{"formula": "trigonal ordered Ti0.8Zr0.2S0.4Se1.6", "sg": "P-3m1, #164", "case": "at 6 GPa", "xc": "PBE+D3(BJ)", "lattice constant a [Å]": 3.406, "lattice constant c [Å]": 27.84, "density [g/cm³]": 5.812, "mean distance to the nearest neighbour [Å]": 2.501, "mean distance from the Ti site to its 6 nearest neighbours [Å]": 2.483}